DFT results

Formula	Symmetry	Theory	Electron density of states mass [m_e]	Effective density of conduction states at 300 K [per cm³]	Distance to the next conduction band of its spin [eV]	Distance to the conduction bottom of the other spin [eV]	Hole mass [m_e]	Hole density of states mass [m_e]
Cs2PuO3	Cmc2_1, no. 36	r2SCAN	23	2.7e+21	0.19	0.00	4.8	11